r²SCAN run on simple cubic germanium (111) surface (#221), film thickness 7.7 Å finished: work function = 4.80 eV; vs observed: Ge (Fd-3m): work function 4.8 eV (single crystal, (111) face, 300 K, cleaved surface, photoelectric)
r²SCAN run on ordered Si0.5Ge0.5 (11-20) surface (#187), 5.9 Å film with H-terminated surfaces finished: electron affinity = 3.02 eV
r²SCAN run on ordered In0.4Ga0.6As (#8), Ge substitutional on In (site 1 of 2), 16.7% Ge doping finished: lattice constant a = 13.65 Å, lattice constant b = 4.118 Å, lattice constant c = 10.14 Å, mean distance from the doped site to its 4 nearest neighbours = 2.522 Å, change in volume per atom = -0.396 %
PBEsol run on Co3Ga (0001) surface (#194), film thickness 8.1 Å finished: density of states within about 0.2 eV of the Fermi level = 1.256 states/eV per atom, spin polarisation near the Fermi level = -72.08 %, largest spin moment on one atom = 1.545 μB